DFT results

Q: What does LAK give for MgAu2Ga in P63/mmc (r2SCAN structure)?
A: The ρλ along the a axis at constant λ is 11.5 ×10⁻¹⁶ Ω m², the (ρ₀λ)_c, constant mean free path is 25.9 ×10⁻¹⁶ Ω m² and the ρ0λ from the directionally averaged conductivity in the constant-mean-free-path approximation is 14.2 ×10⁻¹⁶ Ω m².

Q: What does r2SCAN+SOC give for Y₃Pd₄ in R3̄ (r2SCAN-optimized geometry)?
A: The ρλ along the a axis at constant λ is 27.6 ×10⁻¹⁶ Ω m², the (ρ₀λ)_c, constant mean free path is 23.1 ×10⁻¹⁶ Ω m² and the ρ0λ from the directionally averaged conductivity in the constant-mean-free-path approximation is 25.9 ×10⁻¹⁶ Ω m².

Q: What does LAK give for LuCuSi in P6₃/mmc (r2SCAN-optimized geometry)?
A: The ρλ along the a axis at constant λ is 21.8 ×10⁻¹⁶ Ω m², the (ρ₀λ)_c, constant mean free path is 43.6 ×10⁻¹⁶ Ω m² and the ρ0λ from the directionally averaged conductivity in the constant-mean-free-path approximation is 26.1 ×10⁻¹⁶ Ω m².

Task: estimate the r2SCAN+SOC result for K₂Ni₁₂As₇ in P6̄ (r2SCAN-optimized geometry).
Answer: ρλ along the a axis at constant λ 42.1 ×10⁻¹⁶ Ω m², (ρ₀λ)_c, constant mean free path 10.5 ×10⁻¹⁶ Ω m² and ρ0λ from the directionally averaged conductivity in the constant-mean-free-path approximation 21.0 ×10⁻¹⁶ Ω m²

Q: What does r2SCAN give for γ''-NbNi3 in I4/mmm (r2SCAN structure)?
A: The ρλ along the a axis at constant λ is 11.9 ×10⁻¹⁶ Ω m², the (ρ₀λ)_c, constant mean free path is 17.9 ×10⁻¹⁶ Ω m² and the ρ0λ from the directionally averaged conductivity in the constant-mean-free-path approximation is 13.4 ×10⁻¹⁶ Ω m².

Q: What does LAK give for CaPtIn2 in Cmcm (r2SCAN structure, axes a < c < b)?
A: The ρλ along the a axis at constant λ is 15.1 ×10⁻¹⁶ Ω m², the product of bulk resistivity and electron mean free path for current along b, with constant mean free path is 22.0 ×10⁻¹⁶ Ω m², the (ρ₀λ)_c, constant mean free path is 12.1 ×10⁻¹⁶ Ω m² and the ρ0λ from the directionally averaged conductivity in the constant-mean-free-path approximation is 15.5 ×10⁻¹⁶ Ω m².

Q: What does r2SCAN+SOC give for ZrPdSi in Pnma (r2SCAN structure, axes b < a < c) (remark: its Fermi surface is small, so slight doping could change this greatly)?
A: The ρλ along the a axis at constant λ is 172 ×10⁻¹⁶ Ω m², the product of bulk resistivity and electron mean free path for current along b, with constant mean free path is 116 ×10⁻¹⁶ Ω m², the (ρ₀λ)_c, constant mean free path is 194 ×10⁻¹⁶ Ω m² and the ρ0λ from the directionally averaged conductivity in the constant-mean-free-path approximation is 153 ×10⁻¹⁶ Ω m².

Task: estimate the HSE06 result for Cu₅Sn₂S₇ in C2 (r2SCAN-relaxed structure, b < c < a).
Answer: ρ0λ from the directionally averaged conductivity in the constant-mean-free-path approximation 36.7 ×10⁻¹⁶ Ω m²